Within r2SCAN meta-GGA, Cs₂CrH₅ [P4/mmm, #123] is found to have a net magnetization of 0.00 μB/atom.
GeOF₂ [Pna2₁, #33] was studied in r2SCAN meta-GGA, where its net magnetization equals 0.00 μB/atom.
CaHf₃B₈ [P6/mmm, #191] was studied in r2SCAN meta-GGA, where its net magnetization equals 0.00 μB/atom.
Within r²SCAN+U, fayalite (Fe₂SiO₄) is found to have a net magnetization of 0.00 μB/atom.
Within r2SCAN meta-GGA, TeO₂ [Pnma, #62] is found to have a net magnetization of 0.00 μB/atom.
ZrSi₂O₆ [C2/c, #15] was studied in r2SCAN meta-GGA, where its net magnetization equals 0.00 μB/atom.
Within r2SCAN meta-GGA, Ir₂CoGa [Fm-3m, #225] is found to have a net magnetization of 0.66 μB/atom.
Within r2SCAN meta-GGA, Cs₂Ir₂AlAs₂Se₂ [P-4m2, #115] is found to have a net magnetization of 0.00 μB/atom.
InAlS₂ [I-42d, #122] was studied in r2SCAN meta-GGA, where its net magnetization equals 0.00 μB/atom.
Within r2SCAN meta-GGA, V3B2 [P4/mbm] is found to have a net magnetization of 0.00 μB/atom.
Within r²SCAN+rVV10, CsBaAsSe₄ [Pnma, #62] is found to have a net magnetization of 0.00 μB/atom.
Na2H [Ibam] was studied in r²SCAN+rVV10, where its net magnetization equals 0.00 μB/atom.
Within HSE06 hybrid DFT, Cu₄Mg₂HfTiO₈ [C2, #5] is found to have a net magnetization of 0.00 μB/atom.
chalcopyrite-type CuFeSe₂ was studied in r2SCAN meta-GGA, where its net magnetization equals 0.00 μB/atom.
Within r2SCAN meta-GGA, V6SiAs [Pm-3] is found to have a net magnetization of 0.00 μB/atom.
Ca₄SnO₅ [I4, #79] was studied in r²SCAN+rVV10, where its net magnetization equals 0.00 μB/atom.